Computed values

formula  symmetry  case  theory  remark  result
rhombohedral Al2PSb  R3m, #160  -2.4% biaxial strain in the (11-20) plane, other dimensions held  DFT (PBEsol)  -  wavenumber of the lowest-lying optical phonon at the Brillouin zone centre (negative if imaginary) 57.83 cm⁻¹
Mg4CdZnO6  P2/m  at 4 GPa  DFT (PBEsol)  -  atomic volume 10 Å³ per atom
hexagonal WMoSe4  P-6m2, #187  -0.75% biaxial strain in the (0001) plane  PET-OMat-S+D3(BJ) (machine-learned potential)  without LO-TO splitting  highest-frequency Γ mode without LO–TO splitting 349 cm⁻¹
MnCoPdPt  Pmm2  -  DFT (LDA)  not the ground state  net magnetization 1.5 μ_B/atom